DFT results

[r2SCAN+rVV10] antipolar orthorhombic (Pbca) ZrO2 with Lu on 6.25% of the cation sites and Nb on 6.25% of the cation sites, stress-free, one quasi-random Zr28Lu2Nb2O64 cell: mean Bader net atomic charge on lutetium = 2.22 e, mean Bader net atomic charge on zirconium = 2.69 e, mean Bader net atomic charge on niobium = 2.88 e, mean Bader net atomic charge on oxygen = -1.34 e
[r2SCAN+rVV10] N_O at the 180° (100) domain wall in tetragonal PbTiO₃, a and b fixed to the SrTiO₃ lattice, q = -1, defect site (0, 0.5, 0.5) in the paraelectric reference cell, 65 Å² of wall per defect, wall kept planar as it moves (remark: not checked against measurements): domain-wall propagation barrier in the absence of the defect, at equal wall area = 0.317 eV
[PBEsol] GaAs, B interstitial migration, path: the lowest for long-range travel, charge +1 (remark: a rival form or path lies close; the same calculation in r2SCAN missed its lab check): lowest eigenvalue of the saddle-point elastic dipole tensor relative to the orientation-averaged ground state (positive for lattice expansion) = -5.4 eV, ΔP_2 (ΔP_1 ≤ ΔP_2 ≤ ΔP_3), principal values of the saddle-point elastic dipole minus the orientation-averaged ground-state dipole, positive = expansive = 0.0 eV, largest principal value of the saddle-point elastic dipole tensor relative to the orientationally averaged ground-state dipole tensor (positive for lattice expansion) = 7.4 eV
[PBEsol] wurtzite AlN doped with 16.7% B on the cation sites, (0001) epitaxial film, +3% biaxial strain, alloy modeled by one Al₄₀B₈N₄₈ SQS (remark: not checked against measurements): a-axis lattice parameter = 3.116 angstrom, lattice constant c = 4.760 angstrom
[PBE0-D3(BJ)//ωB97X-D3(BJ)] the gas-phase dissociative ionization e⁻ + TaCl4(NMe2) → TaCl3(NMe2)⁺ + Cl + 2 e⁻ (remark: not checked against measurements): minimum energy thermochemically required for the reaction at 0 K = 10.17 eV
[r2SCAN] amorphous oxide with a metal composition of In:Ga:Zn = 2:2:1, Ga atom (bonded to 4 O; 3.86 Å from the defect) at interstitial H (charge +1; as a hydroxyl; nearest metals Ga at 2.4 Å, In at 2.5 Å, Ga at 2.7 Å, Ga at 2.8 Å and In at 3.2 Å) (remark: not checked against measurements; a learned potential made the glass; without the cell's charged background, about 0.2 eV higher per unit of positive charge; with the core hole its sign may differ): initial-state Ga 1s core-level binding energy shift relative to the Ga average in the defect-free film = -0.27 eV, initial-state chemical shift of the Ga 1s XPS binding energy from the same atom's defect-free value = -0.07 eV
[transition-state theory on r2SCAN+rVV10] Cu₂O(100) with a bridging OH density of 5.6 nm⁻², as a model of the native oxide on Cu, reaction C2H5O* → C2H4 + OH* at a full inhibitor layer of ethanol (bound by EtOH + OH* → C2H5O* + H2O; 5.6 per nm²), 1.43 nm² surface unit cell (remark: this method missed its lab check on layers' densities and losses): Arrhenius activation energy in the forward direction at 250 °C = 2.27 eV, log10 of the forward pre-exponential factor (in s⁻¹) at 250 °C = 13.5, log10 of the forward reaction rate constant in s⁻¹, T = 250 °C = -8.3, log10 of the back-reaction rate constant in s⁻¹ at 250 °C = -4.4, k_B T² d ln k_des/dT for the gaseous product at 250 °C = 0.21 eV, log10 A (s⁻¹) for desorption of the gaseous product at 250 °C = 15.0
[LC-ωPBE-D3(BJ)/SMD//B3LYP-D4] the aqueous cleavage of the Ge-Si bond of GeH2(SiH3)-SiH3 (a cluster model of SiGe) by water (helped by ethylenediamine), 3 further explicit waters, etchant at 1 mol/L, direct path with no adduct (remark: this method missed its lab check; no saddle was found, so a constrained structure stands in for it): Gibbs energy at 25 °C of transition state 1 (Ge–O formation with Ge–Si scission) with respect to the infinitely separated reactants = 151.1 kJ mol⁻¹
[r2SCAN-D4//ωB97X-D3(BJ)] reaction BHFCl(g) + e⁻ → BFCl⁺(g) + H(g) + 2e⁻ (remark: not checked against measurements): minimum energy thermochemically required for the reaction at 0 K = 12.31 eV
[B2GP-PLYP-D3(BJ)//ωB97X-D3(BJ)] gas-phase dissociation Et2S → CH3CHSCH2CH3 + H, parent molecule: diethyl sulfide (remark: not checked against measurements): D_0 = 3.81 eV
[PBE0-D3(BJ)/SMD//B3LYP-D4] aqueous cleavage of the Si-O bond of Si(CH2Cl)(OH)2-OSiH3 (a cluster model of a low-k film or a silane's monolayer) by acid hydrolysis with H3O⁺, with 3 extra explicit water molecules and 1 M etchant, via an associative route other than the lowest route identified (remark: this method missed its lab check; probably too high, as the hydronium must stay beside the bond): activation free energy at 25 °C (largest rise from the reactants or any earlier minimum) = 104.6 kJ mol⁻¹
[PBEsol] Al₄Ca (I4/mmm, no. 139) (remark: not checked against measurements): specific Sharvin conductance, (001) plane = 0.310 ×10¹⁵ S/m², specific Sharvin conductance, (100) plane = 0.486 ×10¹⁵ S/m², specific Sharvin conductance, (110) plane = 0.490 ×10¹⁵ S/m², specific Sharvin conductance, (101) plane = 0.466 ×10¹⁵ S/m², specific Sharvin conductance, (111) plane = 0.481 ×10¹⁵ S/m², mean ballistic G/A, averaged over all planes = 0.436 ×10¹⁵ S/m²
[r2SCAN] monoclinic HfO2 (P21/c), S on O's site next to interstitial H, charge +3, at a 3-fold site of O, C1 symmetry, local vibrational mode: the highest of 2, mainly a stretch of O-H (remark: the neighbours' giving way would lower it by roughly 2%): 1D anharmonic fundamental frequency along this mode = 3316 cm-1, anharmonic v = 0 → 2 transition wavenumber = 6426 cm-1, anharmonic fundamental frequency with H replaced by D = 2450 cm-1, anharmonic isotopic frequency ratio ν_H/ν_D = 1.353, relative anharmonic shift from the harmonic wavenumber = -5.6 %
[r2SCAN+rVV10] ferroelectric o-phase (Pca21) Hf₀.₅Zr₀.₅O₂ (001) layer between two grounded W (110) contacts, 8 cation planes thick, ordered alloy, bcc W strained to fit the film, abrupt single-domain model, polarization counted from cubic fluorite, with 1/2 O removed and 1/2 N added for each outermost cation at its top interface, polarized away from the top interface, at the interface that the polarization points toward (remark: not checked against measurements): out-of-plane separation Δz between the film's outermost cations and the electrode's terminating plane = 2.55 angstrom, rumpling of the electrode's first atomic plane = 0.33 angstrom, area-normalized Bader charge of the adjacent half-electrode = -0.08 e/nm², Bader atomic charge averaged over the film's outermost O atoms = -1.26 e, maximum height of the film's O atoms above its outermost cation plane = 0.89 angstrom
[r2SCAN+rVV10] wurtzite Al₀.₇₅Sc₀.₂₅N doped with 8.33% In on the cation sites, cell and ions relaxed to zero stress, single Al₃₂Sc₁₂In₄N₄₈ SQS cell: mean Bader net atomic charge on aluminum = 2.49 e, mean Bader net atomic charge on indium = 1.54 e, mean Bader net atomic charge on scandium = 1.89 e, mean Bader net atomic charge on nitrogen = -2.26 e
[rev-vdW-DF2] SiFCH3 adsorbed on Si-terminated tetragonal WSi2(112): net Bader charge of the adsorbate = 0.15 e, ΔΦ_ads at an area of 1.24 nm² per adsorbate = -0.02 eV, harmonic ν_max of the adsorbate = 3022 cm-1
[r2SCAN+rVV10] pseudomorphic cobalt on rhodium (110), 3-layer film (remark: the slab's magnetism may be an artefact; two layers have merged into one denser, buckled layer): work function (WF) = 4.82 eV, min. distance, first deposited layer to substrate rhodium atoms = 2.49 angstrom, net Bader charge per atom of the first layer = 0.22 e, absolute Hirshfeld spin moment per atom of the top layer = 2.02 Bohr magnetons, surface-layer d-band centre with respect to the Fermi level = -1.96 eV
[transition-state theory on r2SCAN+rVV10] W(110) (clean surface), aniline adsorbed, 1.13 nm² surface unit cell: k_B T² d ln k_des/dT for molecular desorption at 250 °C = 3.70 eV, log10(ν_des / s⁻¹) for desorption of the intact molecule at 250 °C = 19.5, log10 k_des (k_des in s⁻¹) for desorption of the intact molecule at 150 °C = -24.6, log10 k_des (k_des in s⁻¹) for desorption of the intact molecule at 250 °C = -16.1, log10 k_des (k_des in s⁻¹) for desorption of the intact molecule at 350 °C = -10.4, log10 k_des (k_des in s⁻¹) for desorption of the intact molecule at 450 °C = -6.3
[transition-state theory on HSE06-D3(BJ)//r2SCAN+rVV10] amorphous WO3 with 4.1 OH per nm² (a model of tungsten's native oxide), MoO2Cl2 adsorbed on a full inhibitor layer of butanethiol (bound by BuSH + OH* → C4H9S* + H2O; 4.1 per nm²), 1.46 nm² cell (remark: not checked against measurements; one patch of a glass that a learned potential made; with estimated vibrations): k_B T² d ln k_des/dT for molecular desorption at 400 °C = 0.84 eV, log10 k_des (k_des in s⁻¹) for desorption of the intact molecule at 250 °C = 9.6, log10 k_des (k_des in s⁻¹) for desorption of the intact molecule at 400 °C = 11.4, log10 k_des (k_des in s⁻¹) for desorption of the intact molecule at 550 °C = 12.6
[r2SCAN+rVV10] H-covered AlN(0001)-2×2 with N adatoms, neutral Y atom on Al's site, 1.00 nm² surface cell (remark: its k-points omit Γ, so the gap may be too wide): highest occupied level of the slab (with Y in the third atomic layer, relative to vacuum) = -6.29 eV, lowest unoccupied level of the slab (with Y in the third atomic layer, relative to vacuum) = -1.91 eV, highest occupied level of the slab (with Y in the fifth atomic layer, relative to vacuum) = -6.29 eV, lowest unoccupied level of the slab (with Y in the fifth atomic layer, relative to vacuum) = -2.00 eV
[LC-ωPBE-D3(BJ)/SMD//B3LYP-D4] aqueous cleavage of the Ge-Ge bond of Ge(GeH3)(OH)2-GeH3 (a cluster model of germanium) by water (helped by ethylenediamine), 3 additional explicit water molecules, 1 M etchant, associative mechanism (remark: this method missed its lab check): Gibbs free energy of the reactant complex relative to the separated reactants at 25 °C = 14.8 kJ mol⁻¹, free-energy difference at 25 °C (first intermediate, an adduct, minus separated reactants) = 56.5 kJ mol⁻¹, Gibbs free energy of TS2 (Ge–Ge bond cleavage) relative to the separated reactants at 25 °C = 94.6 kJ mol⁻¹, Gibbs free energy of the second intermediate (bond cleaved, new group on the central atom) relative to the separated reactants at 25 °C = 73.1 kJ mol⁻¹, Gibbs free energy of TS3 (H transfer) relative to the separated reactants at 25 °C = 95.0 kJ mol⁻¹, free energy of the product complex with respect to the isolated reactants at 25 °C = 5.1 kJ mol⁻¹
[LC-ωPBE-D3(BJ)/SMD//B3LYP-D4] Si–N bond cleavage by F⁻ in the silicon nitride cluster model Si(OH)₃-NHSiF₃ in aqueous solution, 3 additional explicit water molecules, 1 M etchant, associative mechanism (remark: this method missed its lab check): Gibbs free energy of the reactant complex relative to the separated reactants at 25 °C = 12.4 kJ mol⁻¹, first transition-state free energy referenced to the reactants at infinite separation (silicon–fluorine bond formation, 25 °C) = 73.2 kJ mol⁻¹, Gibbs energy of the addition intermediate at 25 °C measured from the isolated reactants = 17.8 kJ mol⁻¹, Gibbs free energy of TS2 (Si–N bond cleavage) relative to the separated reactants at 25 °C = 81.0 kJ mol⁻¹, free energy of the product complex with respect to the isolated reactants at 25 °C = 13.9 kJ mol⁻¹
[PBEsol (partly with r2SCAN force constants) + T-matrix and Boltzmann transport] GaP, Ga-site Zr (Zr_Ga), charge state +1, free-carrier scattering neglected, defect concentration 1 × 10²⁰ cm⁻³ (remark: the same calculation in r2SCAN missed its lab check on dopants that give free carriers; the defect's scattering is probably a little low; from a small supercell, whose images affect the defect strongly): average inverse relaxation time for phonon-defect scattering at 0.5 THz = 0.056 ns⁻¹, average inverse relaxation time for phonon-defect scattering at 1 THz = 1.1 ns⁻¹, average inverse relaxation time for phonon-defect scattering at 1.5 THz = 9.5 ns⁻¹, average inverse relaxation time for phonon-defect scattering at 2 THz = 100 ns⁻¹, average inverse relaxation time for phonon-defect scattering at 3 THz = 66 ns⁻¹
[PBEsol] Mo (Im-3m), step along [0-11] (that of faces tilted towards (100)) on the (211) surface, unreconstructed, one layer high, from the vicinal (833) surface with terraces 9.9 Å wide, for the Mo atom with 7 neighbours within 3.25 Å: atomic shift from the bulk-truncated position perpendicular to the vicinal plane (positive toward the vacuum) = -0.21 angstrom, mean bond strain with respect to the bulk crystal = -3.5 %, centre of gravity of the occupied d states referenced to the Fermi energy = -2.10 eV
[ωB97X-D3(BJ)] gaseous BiBr3⁺, doublet, cation of: bismuth tribromide: shortest Bi–Br bond length (central atom to ligand) = 2.482 angstrom, longest center-to-ligand Bi–Br distance = 2.627 angstrom, smallest Br–Bi–Br bond angle = 66 degrees, maximum bond angle θ(Br-Bi-Br) = 98 degrees
[PBE0-D3(BJ)//ωB97X-D3(BJ)] gas-phase dissociation PMe2(OtBu) → PMe2 + OtBu (remark: not checked against measurements): D_0 = 3.46 eV
[RPBE] TiN, Ti-site Ta (Ta_Ti) (remark: not checked against measurements): elastic dipole P, with P_ij = P δ_ij (positive for expansion of the host) = 4.6 eV
[LAK on r2SCAN geometries] amorphous InGaZnO4 (cooled at 3 K/ps), In atom (bonded to 5 O; 3.54 Å from the defect) at interstitial H (charge +1; as a hydroxyl; nearest metals Ga at 2.3 Å, Zn at 2.4 Å, Zn at 2.5 Å, Ga at 2.6 Å and Zn at 3.2 Å) (remark: such values missed their lab check, which had only other elements; a learned potential made the glass): QCC C_Q for In-115 = 256 MHz
[r2SCAN+rVV10] monoclinic (P21/c) ZrO2 with La on 6.25% of the cation sites and compensating vacancies on 1.56% of the O sites, clamped to the polar phase's (111) plane at +2% biaxial strain, in its own lowest orientation, one quasi-random Zr30La2O63 cell (remark: not checked against measurements): shortest cell edge in the pseudocubic setting = 5.015 angstrom, pseudocubic lattice parameter b_pc, with a_pc ≤ b_pc ≤ c_pc = 5.169 angstrom, largest of the three pseudocubic cell lengths = 5.362 angstrom
[RPBE on rescaled rev-vdW-DF2 geometries] F diffusion into the Si-terminated Mo₃Si(110) surface, fluorine coverage 1.5 nm⁻², from the most favorable site on the surface to the most favorable one at most 2.15 Å beneath it (remark: not checked against measurements; the saddle leads to a state with a displaced host atom): overall ΔE‡ (no ZPE correction) = 5.64 eV
[r2SCAN] Ca-Ta co-doped wurtzite GaN with 8.33% Ca and 4.17% Ta on the cation sites, cell and ions relaxed to zero stress, single Ga₄₂Ca₄Ta₂N₄₈ SQS cell (remark: not checked against measurements): a-axis lattice parameter = 3.247 angstrom, lattice constant c = 5.233 angstrom
[r2SCAN] amorphous oxide with a metal composition of In:Ga:Zn = 10:1:1, O atom (bonded to 2 In and 1 Ga; 2.86 Å from the defect) at interstitial H (charge -1; as H on metal; nearest metals In at 1.8 Å, In at 2.1 Å, Ga at 2.9 Å, In at 3.6 Å and In at 3.7 Å) (remark: such values missed their lab check; a learned potential made the glass; usually not the lowest form at this charge): oxygen-17 quadrupolar coupling C_Q = -3.76 MHz, asymmetry parameter of the nuclear quadrupole interaction = 0.80